Calculated properties

r2SCAN+rVV10 run on free-standing HfO2 slab (parent phase: polar orthorhombic Pca21, orientation: (001), cation layers: 6), polar axis c, 1×2 cell, with 2 × (OH⁻ added on the positive face and H⁺ added on the negative face), doped with 1 Ta for Hf and 1 N for O per 52 Å² cell, dopants in the middle layers (remark: not checked against measurements) finished: smallest Ta-to-N distance r_min = 2.13 angstrom, bond-vector change averaged over bonds far from the dopants = 0.01 angstrom